DFT results

amorphous InGaZnO4, O atom (bonded to 1 In, 1 Ga and 1 Zn; to 2 In, 1 Ga and 1 Zn without the defect; 3.12 Å from the defect) at an O vacancy (charge 0; the missing O was bonded to 2 In, 1 Ga and 1 Zn; nearest metals In at 1.9 Å, Zn at 2.0 Å, Ga at 2.0 Å, In at 2.1 Å and Zn at 3.3 Å) | r2SCAN (remark: not checked against measurements; a learned potential made the glass; with the core hole its sign may differ) | initial-state O 1s binding energy relative to the average for oxygen in the defect-free film -0.24 eV | O 1s binding energy shift without final-state effects, relative to the same atom in the absence of the defect -0.51 eV